formula & space group & system & functional & remark & shortest Sr–X distance (X in the first shell) [Å] \\
\hline
SrV2O6 & C2/m, no. 12 & +1.6% (010) biaxial strain & r2SCAN meta-GGA & doubtful: two programs disagree under PBEsol & 2.469 \\